At the MACE-MPA-0 (machine-learned potential) level, Ba2CuAl2 in R-3m shows a shear modulus (Hill average) of 6.72 GPa, a Young's modulus (Hill average) of 17.14 GPa, an elastic constant C11 of 59.85 GPa, an elastic constant C12 of 18.66 GPa, an elastic constant C13 of -0.70 GPa and an elastic constant C33 of 9.38 GPa.
According to GGA-PBEsol, Cu2InGaO4 in P2/m has a shear modulus (Hill average) of 47.68 GPa, a Young's modulus (Hill average) of 129.2 GPa, a Poisson's ratio (Hill average) of 0.355, a longitudinal speed of sound in a polycrystal of 5.771 km/s and a transverse speed of sound in a polycrystal of 2.735 km/s.
According to GGA-PBEsol, Ca2CdH6 in Fm-3m has a shear modulus (Hill average) of 33.60 GPa, a Young's modulus (Hill average) of 82.05 GPa, an elastic constant C11 of 89.63 GPa, an elastic constant C12 of 28.70 GPa and an elastic constant C44 of 35.87 GPa.
According to B3LYP+SOC, ordered Mg₀.₅Hg₀.₅Te₀.₇₅Se₀.₂₅ in Fmm2 has a shear modulus (Hill average) of 15.25 GPa, a Young's modulus (Hill average) of 40.10 GPa, a highest zone-centre vibration of the computed cell of 255.9 cm⁻¹, an energy of mixing from MgHgTe2 and MgHgSe2 in the P-4m2 structure of 6.751 meV/atom, a Poisson's ratio (Hill average) of 0.315 and a longitudinal speed of sound in a polycrystal of 3.189 km/s.
According to PET-MAD-S 1.6+D3(BJ) (machine-learned potential), RbMg4Sb3 in R-3m has a shear modulus (Hill average) of 19.86 GPa, a Young's modulus (Hill average) of 48.85 GPa, an elastic constant C11 of 63.05 GPa, an elastic constant C12 of 24.96 GPa, an elastic constant C13 of 12.69 GPa and an elastic constant C33 of 49.36 GPa.
According to PET-MAD-S 1.6 (machine-learned potential), ordered Hf₀.₇₅Zr₀.₂₅Pd₂ in Immm has a shear modulus (Hill average) of 48.37 GPa, a Young's modulus (Hill average) of 131.2 GPa, a highest zone-centre vibration of the computed cell of 198.0 cm⁻¹, an energy of mixing from HfPd2 and ZrPd2 in the I4/mmm structure of 1.116 meV/atom, a Poisson's ratio (Hill average) of 0.356 and a longitudinal speed of sound in a polycrystal of 4.227 km/s.
At the PET-OMAD-S (machine-learned potential) level, ordered BeCdSe₀.₅Te₁.₅ in Fmm2 shows a shear modulus (Hill average) of 22.44 GPa, a Young's modulus (Hill average) of 58.74 GPa, a Poisson's ratio (Hill average) of 0.309, a longitudinal speed of sound in a polycrystal of 3.811 km/s, a transverse speed of sound in a polycrystal of 2.004 km/s and an elastic Debye temperature of 224.7 K.
At the MACE-MPA-0 (machine-learned potential) level, TaTiV₂N₄ (tantalum titanium vanadium nitride) in Pmm2 shows a shear modulus (Hill average) of 121.2 GPa, a Young's modulus (Hill average) of 320.6 GPa, a Poisson's ratio (Hill average) of 0.323, a longitudinal speed of sound in a polycrystal of 7.440 km/s, a transverse speed of sound in a polycrystal of 3.804 km/s and an elastic Debye temperature of 597.2 K.
According to MACE-MPA-0 (machine-learned potential), BaAuInGe2 in I4mm has a shear modulus (Hill average) of 18.41 GPa, a Young's modulus (Hill average) of 49.51 GPa, an elastic constant C11 of 72.20 GPa, an elastic constant C12 of 47.83 GPa, an elastic constant C13 of 39.72 GPa and an elastic constant C33 of 78.77 GPa.
At the GGA-PBEsol level, LiBa₂CuO₄ (lithium barium copper oxide) in P4/mmm shows a shear modulus (Hill average) of 38.53 GPa, a Young's modulus (Hill average) of 101.2 GPa, an elastic constant C11 of 183.2 GPa, an elastic constant C12 of 33.47 GPa, an elastic constant C13 of 52.57 GPa and an elastic constant C33 of 171.6 GPa.
According to PET-MAD-S 1.6 (machine-learned potential), ordered Ge₀.₃₇₅Si₀.₆₂₅C in P3m1 has a shear modulus (Hill average) of 168.1 GPa, a Young's modulus (Hill average) of 393.6 GPa, an elastic constant C11 of 441.9 GPa, an elastic constant C12 of 107.2 GPa, an elastic constant C13 of 49.09 GPa and an elastic constant C33 of 496.3 GPa.
At the PET-MAD-S 1.6 (machine-learned potential) level, intermetallic CaSc₂Au₃ in P4/mmm shows a shear modulus (Hill average) of 34.48 GPa, a Young's modulus (Hill average) of 90.20 GPa, an elastic constant C11 of 115.0 GPa, an elastic constant C12 of 63.84 GPa, an elastic constant C13 of 53.68 GPa and an elastic constant C33 of 132.5 GPa.